Computed values

| Formula | Space group | System | Theory | Result |
|---|---|---|---|---|
| Cs2Ga2As2O(110) | C2/m, #12 | thickness t = 11.4 Å | DFT-HSE06 | theoretical bandgap energy 1.92 eV |
| MgBeSi2P4 | I-4 | Au substituting for Mg, 1 in 4 | DFT-PBEsol | substitution energy E_sub 1.26 eV |